Calculated properties

## bixbyite In2O3 in Ia-3, Co on In's site, charge -1, spin 3/2, on the In site with 6 O at a mean 2.19 Å, about C2 symmetry, nucleus: Co with 6 O at 2.09 to 2.24 Å, part of the defect and with the most spin
DD-PBE0 on HSE06 geometries results
remark: transition-metal guests' couplings missed their lab check; the orbital term is left out, and may be large
isotropic HFC a_iso for cobalt-59: -163 MHz
anisotropic ⁵⁹Co hyperfine parameter b (A∥ = a + 2b): -8.75 MHz

## rutile titanium dioxide in P4_2/mnm, tetragonal, point defect Co_{Ti}, charge -2, spin 3/2, about D2h symmetry, nucleus: Co with 6 O at 2.05 to 2.08 Å, part of the defect and with the most spin
HSE06 results
remark: transition-metal guests' couplings missed their lab check; the orbital term is left out, and may be large
isotropic HFC a_iso for cobalt-59: -169 MHz
anisotropic ⁵⁹Co hyperfine parameter b (A∥ = a + 2b): -24.5 MHz

## α-Al2O3 in R-3c, Co on Al's site, charge -2, spin 1, about C3 symmetry, nucleus: Co with 6 O at 2.04 to 2.18 Å, part of the defect and with the most spin
HSE06 results
remark: transition-metal guests' couplings missed their lab check; the orbital term is left out, and may be large
isotropic HFC a_iso for cobalt-59: -183 MHz
anisotropic ⁵⁹Co hyperfine parameter b (A∥ = a + 2b): -4.26 MHz